Relaxed structures from a DFT study of the aqueous cleavage of the Si-O bond of SiF3-OSiH3 (a cluster model of SiO2) by HF with acetic acid; 3 further explicit waters, its parts already together

They can include metastable forms and fragments. Learned potentials proposed many of the starting structures.

The products' complex (2 C, 4 F, 14 H, 6 O and 2 Si atoms, singlet), relaxed in B3LYP-D4 in a continuum of water:
28
pbc="F F F"
F 1.491 2.931 0.125
Si 2.398 1.614 -0.143
F 2.1 1.076 1.442
F 2.664 2.052 -1.727
O -1.447 1.446 -1.293
Si -1.901 1.939 0.217
F 3.981 1.712 0.197
C -1.2 -2.341 2.352
C -0.131 -1.459 1.799
O 0.421 -0.646 2.675
O 0.202 -1.465 0.609
O 1.703 0.167 -0.704
O 1.05 -0.478 -2.969
O -1.236 -1.244 -1.761
H -3.291 1.51 0.526
H -1.008 1.397 1.268
H -1.833 3.418 0.214
H 1.183 -0.463 -0.101
H -2.115 -1.734 2.459
H -1.4 -3.174 1.668
H -0.922 -2.707 3.35
H -0.886 -1.572 -0.906
H 1.471 -0.059 -1.752
H 1.064 -0.03 2.243
H 0.148 -0.825 -2.742
H 0.905 0.281 -3.558
H -1.974 -1.823 -2.003
H -1.437 0.476 -1.482
